{"formula": "zircon VLuO4", "xc": "r²SCAN", "fixed-lattice dE_VBM/dT at 300 K [meV/K]": 0.48, "VBM ZPR (fixed lattice) [meV]": 278, "VBM renormalization at 300 K without thermal expansion [meV]": 367}
{"formula": "chalcopyrite AlCuS2", "xc": "r²SCAN", "fixed-lattice dE_CBM/dT at 300 K [meV/K]": -0.26, "ZPR_c at fixed lattice constants [meV]": -54, "CBM renormalization at 300 K without thermal expansion [meV]": -107}
{"formula": "CaGeO3 wollastonite", "sg": "P-1", "xc": "r²SCAN", "fixed-lattice dE_VBM/dT at 300 K [meV/K]": 0.73, "VBM ZPR (fixed lattice) [meV]": 432, "VBM renormalization at 300 K without thermal expansion [meV]": 562}
{"formula": "BiRhTi", "sg": "F-43m, No. 216", "xc": "r²SCAN", "fixed-lattice dE_CBM/dT at 300 K [meV/K]": -0.14, "ZPR_c at fixed lattice constants [meV]": -18, "CBM renormalization at 300 K without thermal expansion [meV]": -50}
{"formula": "CuSm2CsSe4", "sg": "Cmcm, No. 63", "xc": "r²SCAN", "fixed-lattice dE_VBM/dT at 300 K [meV/K]": 0.17, "VBM ZPR (fixed lattice) [meV]": 44, "VBM renormalization at 300 K without thermal expansion [meV]": 81}
{"formula": "CuGa3As2Te2", "sg": "P-4m2", "xc": "r²SCAN", "fixed-lattice dE_VBM/dT at 300 K [meV/K]": 0.01, "VBM ZPR (fixed lattice) [meV]": 6, "VBM renormalization at 300 K without thermal expansion [meV]": 8}
{"formula": "Ti4BaO9", "sg": "Pmmn, No. 59", "xc": "r²SCAN", "fixed-lattice dE_CBM/dT at 300 K [meV/K]": -0.14, "ZPR_c at fixed lattice constants [meV]": -255, "CBM renormalization at 300 K without thermal expansion [meV]": -275}
{"formula": "CdHg2MgS4", "sg": "I-42m, No. 121", "xc": "r²SCAN", "fixed-lattice dE_CBM/dT at 300 K [meV/K]": -0.05, "ZPR_c at fixed lattice constants [meV]": -34, "CBM renormalization at 300 K without thermal expansion [meV]": -39}
{"formula": "Sc2Se3", "sg": "Fddd", "xc": "r²SCAN", "fixed-lattice dE_VBM/dT at 300 K [meV/K]": 0.06, "VBM ZPR (fixed lattice) [meV]": 34, "VBM renormalization at 300 K without thermal expansion [meV]": 44}
{"formula": "SnS2", "sg": "Fd-3m, No. 227", "xc": "r²SCAN", "fixed-lattice dE_VBM/dT at 300 K [meV/K]": 0.40, "VBM ZPR (fixed lattice) [meV]": 84, "VBM renormalization at 300 K without thermal expansion [meV]": 164}
{"formula": "post-titanite CaGe2O5", "xc": "r²SCAN", "fixed-lattice dE_VBM/dT at 300 K [meV/K]": 0.40, "VBM ZPR (fixed lattice) [meV]": 411, "VBM renormalization at 300 K without thermal expansion [meV]": 475}
{"formula": "cubic antiperovskite BiCa3N", "xc": "r²SCAN", "fixed-lattice dE_VBM/dT at 300 K [meV/K]": -0.09, "VBM ZPR (fixed lattice) [meV]": 9, "VBM renormalization at 300 K without thermal expansion [meV]": -13}